Computed values

PET-OMAD-S (machine-learned potential) predicts that GeSi15 in Amm2 (-2.4% biaxial strain in the (010) plane) has a ΔE vs. the undeformed cell of 12.70 meV/atom and a direction-averaged in-plane stress σip (positive for tension) of -4.187 GPa.
GGA-PBEsol predicts that wurtzite GaSb in P63mc (-1% uniaxial strain along [11-20]) has a ΔE vs. the undeformed cell of 0.783 meV/atom and a uniaxial tensile stress (negative in compression) of -0.849 GPa.
PET-MAD-S 1.6+D3(BJ) (machine-learned potential) predicts that tetragonal zinc selenide in P4/nmm (ε_biax = -3% in the (001) plane) has a ΔE vs. the undeformed cell of 9.329 meV/atom and a direction-averaged in-plane stress σip (positive for tension) of -2.391 GPa.
LDA predicts that Sn2SeTe in P4/mmm (+0.75% biaxial strain in the (100) plane) has a ΔE vs. the undeformed cell of 1.023 meV/atom and a direction-averaged in-plane stress σip (positive for tension) of 0.776 GPa.
PET-MAD-S 1.6 (machine-learned potential) gives wurtz-stannite Li2CdSnS4 (ε_biax = +1.2% in the (001) plane) a ΔE vs. the undeformed cell of 1.629 meV/atom and a direction-averaged in-plane stress σip (positive for tension) of 0.933 GPa.
MACE-MPA-0 (machine-learned potential) gives InCrO3 in R3c (-1% biaxial strain in the (10-10) plane) a ΔE vs. the undeformed cell of 1.950 meV/atom and a direction-averaged in-plane stress σip (positive for tension) of -2.731 GPa.
GFN1-xTB (tight binding) predicts that Ga2InN3 in R3 (+0.8% uniaxial strain along [0001]) has a ΔE vs. the undeformed cell of 0.422 meV/atom and a uniaxial tensile stress (negative in compression) of 1.178 GPa.
PET-OMAD-S (machine-learned potential) predicts that an atomically thin sheet of niobium disulfide (+3% in-plane uniaxial strain perpendicular to the shortest lattice vector, other dimensions fixed) has a ΔE vs. the undeformed cell of 7.296 meV/atom and an in-plane uniaxial stress (+ tensile, − compressive) of 2.337 N/m.
PET-OMat-S (machine-learned potential) predicts that In3AlSb4 in R3m (+1.5% biaxial strain in the (0001) plane) has a ΔE vs. the undeformed cell of 4.129 meV/atom and a direction-averaged in-plane stress σip (positive for tension) of 1.245 GPa.
MACE-MPA-0 (machine-learned potential) gives monoclinic Co2PdFe in P2_1/m (ε_biax = -0.75% in the (001) plane) a ΔE vs. the undeformed cell of 0.230 meV/atom and a direction-averaged in-plane stress σip (positive for tension) of -0.417 GPa.
GGA-PBEsol predicts that tetragonal LaYAl2O6 in P4/mmm (+0.8% uniaxial strain parallel to [001]) has a ΔE vs. the undeformed cell of 0.577 meV/atom and a uniaxial tensile stress (negative in compression) of 2.456 GPa.
GGA-PBE gives trigonal Cd2SeTe in P3m1 (ε_biax = +2.25% in the (0001) plane) a ΔE vs. the undeformed cell of 6.718 meV/atom and a direction-averaged in-plane stress σip (positive for tension) of 1.500 GPa.
PET-OMat-S+D3(BJ) (machine-learned potential) gives rhombohedral MnBi2Te4 in R-3m (+1.5% uniaxial strain parallel to [11-20]) (remark: not the ground state) a ΔE vs. the undeformed cell of 0.904 meV/atom and a uniaxial tensile stress (negative in compression) of 0.628 GPa.
PET-OMat-S (machine-learned potential) gives orthorhombic SiGe7 in Amm2 (+3.6% [100]/[010] shear strain) a ΔE vs. the undeformed cell of 3.180 meV/atom and a shearing stress (τ) of 1.181 GPa.
Stillinger-Weber (force field) gives rhombohedral Cd5S3Se2 in R3m (ε_biax = -1% in the (11-20) plane) a ΔE vs. the undeformed cell of 2.005 meV/atom and a direction-averaged in-plane stress σip (positive for tension) of -1.247 GPa.
GGA-PBE gives wurtzite gallium nitride (+1.8% [0001]/[11-20] shear strain) a ΔE vs. the undeformed cell of 1.061 meV/atom and a shearing stress (τ) of 1.607 GPa.